ilmenite TiMgO3, -3% uniaxial strain along [0001] | HSE06+BSE | E_b^exc of the direct-exciton ground state: 0.921 eV | lowest dipole-allowed exciton energy: 4.370 eV | n(589 nm) with excitonic effects: 2.254; vs experiment: unstrained TiMgO3 (geikielite (hexagonal), R-3): refractive index 2.19 (mean index)